Computed values

monoclinic ZrO2 in P21/c, Ge on Zr's site, neutral, 1e20 defects/cm³ by PBEsol (partly with r2SCAN force constants) + T-matrix and Boltzmann transport (remark: the same calculation in r2SCAN missed its lab check; the host's anharmonic force constants fit less well than usual) -> mean phonon-defect scattering rate τ⁻¹ at 1.5 THz from the mass perturbation V_M alone 0.022 ns⁻¹, mean phonon-defect scattering rate τ⁻¹ at 2 THz from the mass perturbation V_M alone 0.072 ns⁻¹, mean phonon-defect scattering rate τ⁻¹ at 3 THz from the mass perturbation V_M alone 0.52 ns⁻¹, mean phonon-defect scattering rate τ⁻¹ at 4 THz from the mass perturbation V_M alone 1.8 ns⁻¹, mean phonon-defect scattering rate τ⁻¹ at 6 THz from the mass perturbation V_M alone 5.3 ns⁻¹, mean phonon-defect scattering rate τ⁻¹ at 8 THz from the mass perturbation V_M alone 6.2 ns⁻¹